compound  symmetry  system  experimental value  method  result
rhombohedral ordered Hg0.2Zn0.8S0.8Se0.2  R3m  -  -  DD-RSH-CAM  calculated largest energy gap near the Fermi level 2.329 eV; calculated gap between the highest occupied and lowest unoccupied levels 2.329 eV
cubic Rb2AgCrCl6  Fm-3m  Rb_Ag (q = 0), 40 atoms per supercell  -  DD-r²SCANH  calculated largest energy gap near the Fermi level 3.985 eV; calculated gap between the highest occupied and lowest unoccupied levels 3.985 eV; net magnetic moment of the simulation cell (spin only) 12 Bohr magnetons; highest spin moment of any atom 3.043 Bohr magnetons
rhombohedral CoB2SnO6  R-3  -  -  r²SCAN0  calculated largest energy gap near the Fermi level 5.931 eV; calculated gap between the highest occupied and lowest unoccupied levels 5.931 eV; highest spin moment of any atom 2.761 Bohr magnetons
orthorhombic CoGeTe  Pbca  Va_Te (q = 0), 24 atoms per supercell  undoped CoGeTe (orthorhombic, Pbca): band gap = 0.6 eV (approximate)  M06-SX  calculated largest energy gap near the Fermi level 0.223 eV; calculated gap between the highest occupied and lowest unoccupied levels 0.223 eV